formula, symmetry, case, theory, result
B19 MoPt, -, (010) in-plane biaxial strain of -1.6%, PBEsol, calculated band-gap energy 0.00 eV
ilmenite-type LN, R-3, "(11-20) biaxial strain, ε∥ = +2%, ε⊥ = 0", r²SCAN, lowest optical-branch frequency at the BZ center (negative for an imaginary mode) 130.3 cm⁻¹
SrCaAgAs, F-43m, -, HSE06, calculated lowest direct bandgap 0.280 eV
IrPtAl2, Pmmm, -, HSE06, average DOS within approximately ±0.2 eV of the Fermi level 0.210 states/eV per atom; mean magnitude of the group velocity on the Fermi surface 9.745 10⁵ m/s
La2Co2RhNi, C2/m, -, PBEsol, calculated band-gap energy 0.00 eV
BaLaZn2Sn2, P-3m1, with the lattice vectors of BaSrZn2Sn2, PBEsol, average nearest-neighbor distance 2.940 Å; mean La-site bond distance (CN = 12) 3.339 Å
ordered Zr0.25Ti0.75Si, Cm, -, r²SCAN, unit-cell parameter a 7.182 Å; cell parameter along the b axis 7.280 Å; cell length c 5.088 Å; crystal density 4.633 g/cm³; average nearest-neighbor distance 2.492 Å; β angle of the conventional unit cell 110.7 degrees
ZrSi3Ge4, R3m, -, PET-OMAD-S (machine-learned potential), cell volume per atom 22.6 Å³ per atom
BaScSiF, P4/nmm, -, HSE06, elastic stiffness constant C33 50.96 GPa; elastic stiffness constant C44 20.90 GPa; ν (Hill average) 0.263; longitudinal sound speed in the polycrystalline material 4.485 km s⁻¹; polycrystalline transverse sound velocity 2.542 km s⁻¹; Debye temperature ΘD from the average sound velocity 287.1 K
Cd2Mg2HgZnS6, Cm, -, PBEsol, direction-averaged hole mass mh (harmonic mean) 0.488 mₑ; Voigt–Reuss–Hill shear modulus 18.87 GPa; Young's modulus E in the Hill approximation 51.37 GPa; ω_max(Γ) of the simulation cell 369.7 cm⁻¹; mixing enthalpy with respect to Cm Cd2Hg3ZnS6 and Cm Cd2Mg3ZnS6 -1.393 meV atom⁻¹; ν (Hill average) 0.361
Sc2In2YN5, R3m, -, vdW-DF-cx, calculated lowest direct bandgap 1.742 eV
In2AlP3, P3m1, -, PBEsol+SOC, calculated lowest direct bandgap 1.059 eV
TiRuO3, R-3, -, HSE06, Debye temperature ΘD from the average sound velocity 569.8 K
SrMgPdSnGe, C2221, -, r²SCAN, crystal density 5.916 g/cm³; average nearest-neighbor distance 2.797 Å; unit-cell parameter a 6.411 Å; cell parameter along the b axis 11.48 Å; cell length c 6.248 Å; average bond length from Ge to its 5 closest atoms 2.648 Å
Na4Ni3Pd3, Cm, -, PET-OMat-S (machine-learned potential), formation energy per atom 0.15 eV/atom
Ga2AlTe3, C2/m, "ε_[010] = +1.2%, uniaxial", rVV10, lowest optical-branch frequency at the BZ center (negative for an imaginary mode) 40.02 cm⁻¹